{"compound": "Rh₂Si (111) surface", "space_group": "No. 62", "system": "outer planes as cut: Rh/Rh/Si/Si at depths of 0.0/0.2/0.3/0.5 Å, axes: 5.5 × 3.9 × 7.4 Å", "method": "r2SCAN+rVV10//rev-vdW-DF2", "remark": "not checked against measurements", "electron work function [eV]": 4.84}
{"compound": "vanadium trialuminide (213) surface", "space_group": "No. 139", "system": "outer planes as cut: Al/Al/Al/V at depths of 0.0/0.4/0.7/1.1 Å, axes: 3.8 × 3.8 × 8.3 Å", "method": "rev-vdW-DF2", "remark": "not checked against measurements", "electron work function [eV]": 4.56}
{"compound": "dinickel silicide (111) surface", "space_group": "No. 62", "system": "outer planes as cut: Ni2/Si/Si/Ni at depths of 0.0/0.2/0.4/1.0 Å, axes: 5.0 × 3.7 × 7.0 Å", "method": "RPBE//rev-vdW-DF2", "remark": "not checked against measurements", "electron work function [eV]": 4.49, "experimental value": "Ni2Si (Pnma): work function 4.9 eV"}
{"compound": "ruthenium aluminide (210) surface", "space_group": "No. 221", "system": "unreconstructed stepped surface with (110) terraces, edge termination ranked second in stability by PBEsol at midpoint chemical potentials, minimum coordination number 8 (on Ru), Al-deficient by 0.5 atoms per period vs. bulk and terraces", "method": "LDA on rescaled PBEsol geometries", "remark": "not checked against measurements", "electron work function [eV]": 4.74}